Computed values

When Pd<sub>3</sub>PtAg (C2/m) is calculated with r²SCAN, the palladium 4d occupation number per atom is 9.3, the occupied Pd 4d band center relative to the Fermi level is -2.38 eV, the platinum 5d occupation number per atom is 9.0, the occupied Pt 5d band center relative to the Fermi level is -2.97 eV, the silver 4d occupation number per atom is 9.8 and the occupied Ag 4d band center relative to the Fermi level is -4.19 eV.

When YO (Fddd) is calculated with r²SCAN, the yttrium 4d occupation number per atom is 1.4, the occupied Y 4d band center relative to the Fermi level is -4.13 eV, the oxygen 2p occupation number per atom is 4.9 and the occupied O 2p band center relative to the Fermi level is -5.55 eV.

When BP (R-3m) is calculated with r²SCAN, the boron 2p occupation number per atom is 2.7, the DOS-weighted average of E − E<sub>VBM</sub> over occupied B 2p states is -5.20 eV, the phosphorus 3p occupation number per atom is 3.2 and the DOS-weighted average of E − E<sub>VBM</sub> over occupied P 3p states is -5.47 eV.

We ran r²SCAN on Hf<sub>6</sub>AuSb<sub>2</sub> (P-62m) and found that its hafnium 5d occupation number per atom is 3.2, its occupied Hf 5d band center relative to the Fermi level is -2.03 eV, its gold 5d occupation number per atom is 9.3, its occupied Au 5d band center relative to the Fermi level is -6.18 eV, its antimony 5s occupation number per atom is 1.4 and its occupied Sb 5s band center relative to the Fermi level is -10.66 eV.